Computed values

hexagonal BN, interstitial H, N↑ − N↓ equivalent to 1 μB at q = 0 and 0 μB at q = -1
functional: HISS
remark: one charge is never the lowest (negative U); such barriers missed their lab check, and real ones can be far lower
classical capture barrier from the configuration-coordinate curves (electron capture at charge 0): 0.67 eV
Marcus capture barrier (electron capture at charge 0): 1.05 eV

cubic ZnSe (No. 216), under (111)[11-2] shear, all other stress components relaxed
functional: RPBE
true shear stress (at 1.4% shear strain): 0.28 GPa
true shear stress (at 3.5% shear strain): 0.68 GPa
true shear stress (at 7% shear strain): 1.28 GPa
true shear stress (at 10.5% shear strain): 1.81 GPa
true shear stress (at 14% shear strain): 2.26 GPa
true shear stress (at 17.5% shear strain): 2.65 GPa